Simulation summary

Formula  System  Method  Remark  Result
a-SiO2 with a PbSb overlayer  -  r2SCAN with HSE06 band edges  a learned potential made the glass; doubtful  p-type SBH 5.199 eV
P63/m Si3N4 (10-10)/Fd-3m Ge (110) interface  -  r2SCAN+rVV10  -  interface separation energy 2.12 J/m2; minimum distance across the interface d_min 1.90 angstrom; interfacial dipole 1.47 eV
interface of PbSnO3 with NaNbO3, strained to GdScO3 (001)  -  a dielectric-dependent hybrid with spin–orbit coupling  this method failed a lab check: barrier for electrons  conduction-band edge of NaNbO3 above that of PbSnO3 -0.440 eV
amorphous SiO2/largely crystalline HfO2 with an oxide layer whose cations are 50% B and 50% Y  -  r2SCAN meta-GGA  a learned potential made the glass  threshold voltage shift -0.194 V; added stack thickness Δt 2.341 angstrom; energy per cation with respect to the bulk crystalline oxide -0.055 eV
P4/mmm PdHg (101)/P63mc ZnO (11-20) interface  -  r2SCAN+rVV10  this method failed a lab check: work of separation  interface separation energy 1.08 J/m2
RhBi on Si(001)  -  r2SCAN meta-GGA  -  interfacial energy γ -0.51 J/m2
substitutional P on the Si site at the NiSi(010)/Si(001) interface  1.69 x 10^14 cm^-2  HSE06 hybrid DFT  an idealized interface; the same calculation in r2SCAN failed its lab check  interfacial segregation energy (Si bulk reference) -0.83 eV; E_seg (relative to bulk NiSi) -0.66 eV; ΔE for impurity transfer (bulk Si → bulk NiSi) -0.17 eV; Schottky barrier height change for electrons relative to the clean interface -0.08 eV
P-6m2 WC (10-10) on an Im-3 IrAs3 (100) substrate  -  r2SCAN+rVV10 with HSE06 band edges  this method failed a lab check: a barrier's change between two metals on one substrate  n-type SBH 0.73 eV; p-type SBH 0.00 eV
P-421c Pd4S (100)/P6/mmm NbAu2 (11-20) interface  -  r2SCAN+rVV10  -  interface separation energy 3.88 J/m2; minimum distance across the interface d_min 2.56 angstrom; work function of Pd4S minus that of NbAu2 -0.14 eV
C2/m Sc2Si2O7(110) on P-421m AgYTe2(100)  -  r2SCAN+rVV10  -  interface separation energy 0.31 J/m2; minimum distance across the interface d_min 2.28 angstrom; interfacial dipole -1.07 eV
interface of Al0.375Ga0.625N with Al0.25Ga0.75N, strained to GaN (0001)  -  HSE06 with spin–orbit coupling  -  conduction-band edge of Al0.25Ga0.75N above that of Al0.375Ga0.625N -0.142 eV; computed band gap of Al0.375Ga0.625N 3.881 eV; computed band gap of Al0.25Ga0.75N 3.683 eV
HfS2/TeO2 van der Waals heterostructure  -  r2SCAN+rVV10  -  binding energy per unit area 14.48 meV/Å^2; interlayer distance d 3.049 angstrom; interfacial dipole 0.047 eV